Formula, Space group, Method, Remark, Heat of formation [eV/atom]
TiHf₂S₆, No. 162, rev-vdW-DF2, -, -1.6
BAl4PSb4, R3m, MACE-MPA-0 (machine-learned potential), -, 0.0
KMgBi, P4/nmm, WC, -, -0.5
CrFeAl, No. 107, RPA@PBEsol, doubtful: it includes the strain energy of another functional's geometry, -0.1